Computed values

tetragonal Cu2InAlS4 (copper indium aluminum sulfide) (I-42m, no. 121), -4.5% uniaxial strain along [001] / DFT (PBEsol) (remark: without LO-TO splitting) / highest optical phonon frequency at Γ: 446 cm⁻¹
PdAgNiSn2 (P3m1) / HSE06 hybrid DFT / formation energy per atom: -0.30 eV/atom
hexagonal Sr-Pd-Ag compound SrPdAg4 (P-6m2, no. 187) / HSE06 hybrid DFT / formation energy per atom: -0.30 eV/atom
rhombohedral SnHfO3 (tin hafnium oxide) (R3m, no. 160) / revTPSS / hole effective mass (harmonic mean over directions): 0.927 m_0
monoclinic ordered SnSe0.75S0.25 (Cm, no. 8) / r2SCAN+rVV10 / mean S–neighbor distance (3 nearest neighbors): 2.651 Å / mean Se–neighbor distance (3 nearest neighbors): 2.797 Å
trigonal YHf2N3 (yttrium hafnium nitride) (P-3m1, no. 164) / MACE-MPA-0 (machine-learned potential) / Hill-averaged shear modulus GH: 129.1 GPa / VRH Young's modulus: 325.6 GPa / elastic modulus C11: 399.6 GPa / elastic modulus C12: 136.3 GPa / elastic modulus C13: 150.4 GPa / elastic modulus C33: 366.5 GPa
Mo3Ni2 (C2/m) / DFT (PBEsol) / volume: 13.3 Å³/atom
trigonal Mg1 S4 Se2 Zn5 (P3m1, no. 156), +2% biaxial strain in the (0001) plane / r2SCAN meta-GGA / elastic strain energy: 7.096 meV/atom / mean in-plane normal stress in the tension-positive convention: 2.615 GPa
Mg4CuZn (I422) / HSE06 hybrid DFT (remark: without LO-TO splitting) / highest optical phonon frequency at Γ: 257 cm⁻¹
orthorhombic Cd3 S1 Te2 (Imm2, no. 44) / PET-OMAD-S (machine-learned potential) / lowest optical-branch frequency at the BZ center (negative for an imaginary mode): 33.04 cm⁻¹
trigonal Rb2LaScS4 (rubidium lanthanum scandium sulfide) (P-3m1, no. 164), on the lattice of Rb2YScS4 / r2SCAN meta-GGA / static dielectric constant ε0: 12.5
orthorhombic Eu-Mg-Au compound EuMg2Au (Cmcm, no. 63) / PBEsol+U / calculated E_gap: 0.00 eV
orthorhombic As1 Bi3 Nb3 Ta1 (Pmm2, no. 25), -1.2% uniaxial strain along [010] / optPBE-vdW / volume: 22.2 Å³/atom
trigonal HfSnO (hafnium tin oxide) (P3m1, no. 156) / DFT (PBEsol) / volume: 20.5 Å³/atom
rhombohedral ordered Ge0.75Si0.25 (R-3m, no. 166) / GFN1-xTB (tight binding) / volume: 23.7 Å³/atom
trigonal Al6 As1 P3 Sb2 (P3m1, no. 156), -0.5% uniaxial strain along [0001] / r2SCAN meta-GGA / lowest optical-branch frequency at the BZ center (negative for an imaginary mode): 40.39 cm⁻¹ / κl,avg (300 K): 25.91 W m⁻¹ K⁻¹ / in-plane (⊥ c) lattice thermal conductivity at 300 K: 33.39 W m⁻¹ K⁻¹ / direction-averaged lattice contribution to the thermal conductivity at 300 K with every element isotopically pure: 26.11 W m⁻¹ K⁻¹
monoclinic SrY2Te4 (strontium yttrium telluride) (P2/m, no. 10) / HSE06 hybrid DFT / hole effective mass (harmonic mean over directions): 0.344 m_0
monoclinic Au-Ag-Pd-In compound Au2AgPdIn2 (C2, no. 5) / MACE-MPA-0 (machine-learned potential) / volume: 18.8 Å³/atom
orthorhombic Ge1 K4 Sb4 Si1 (I222, no. 23), on the lattice of K4SiGeAs4 / r2SCAN meta-GGA / calculated E_gap: 0.36 eV
trigonal Ge1 Lu3 S2 (P-3m1, no. 164) / DFT (PBEsol) / calculated E_gap: 0.00 eV
monoclinic Fe2Ga2Si (iron gallium silicide) (C2/m, no. 12) / DFT (PBEsol) / maximum zone-centre vibrational frequency of the computational cell: 407.7 cm⁻¹
tetragonal Ag2 Ba1 Se4 Si1 (I-42m, no. 121), +1% biaxial strain in the (001) plane / HSE06 hybrid DFT / calculated minimum direct energy gap: 1.948 eV / elastic strain energy: 1.177 meV/atom / mean in-plane normal stress in the tension-positive convention: 0.721 GPa
Zr2NbVN4 (P3m1) / TPSS (remark: doubtful: the average over energy may be far from the value at the Fermi level itself, and can even change the other way) / DOS near EF (about ±0.2 eV): 0.405 states/eV per atom
monoclinic Au2 Ga2 S3 Se1 (C2, no. 5) / HISS / calculated E_gap: 2.09 eV